First-principles data

Task: estimate the r2SCAN result for monoclinic Sr2SiS4 (P21).
Answer: net magnetization 0.0 Bohr magnetons per atom

Task: estimate the r2SCAN result for orthorhombic SrIrZn2 (Cmcm) (spin-paired calculation).
Answer: atomic volume 21 Å³ per atom

Task: estimate the r2SCAN result for monoclinic Ca2C3 (P21/c).
Answer: net magnetization 0.0 Bohr magnetons per atom

When CsI (Pm-3m) is measured, the electronic permittivity is 3 (mid-infrared, as embedding medium).
Task: estimate the r2SCAN result for CsCl-type CsI (Pm-3m).
Answer: r2SCAN high-frequency relative permittivity 3.24

Task: estimate the r2SCAN result for tetragonal SrFeReN4 (P-42c).
Answer: net magnetization 0.0 Bohr magnetons per atom

Q: What does HSEsol give for Cs2PtSb2 (Cmcm)?
A: The computed bandgap energy is 1.2 eV.

Task: estimate the the Bethe-Salpeter equation (on r2SCAN's bands) result for Be(BF4)2 (C2) (gap: HSE06).
Answer: lowest singlet exciton binding energy from the Bethe–Salpeter equation 2.185 eV, energy offset ΔE of the lowest optically bright exciton from the lowest singlet state 586 meV, energy difference ΔE between the first non-dark singlet state and the lowest singlet state 53 meV, total oscillator strength per unit volume of the lowest-energy bright exciton 0.92 per nm³, lowest bright exciton oscillator strength for optimally polarised light 2.8 per nm³ and ΔE_ST 134.0 meV

Task: estimate the r2SCAN result for hexagonal chromium nitride (P-6m2).
Answer: net magnetization 0.0 Bohr magnetons per atom